DFT results

[r2SCAN+D3(BJ)] delta-GaSe (P63mc), +1% uniaxial strain along [11-20]: electron effective mass = 0.14 electron masses; vs experimental value: unstrained GaSe (phase not stated): electron mass 0.17 m_e (in the basal plane, direct-gap conduction band minimum)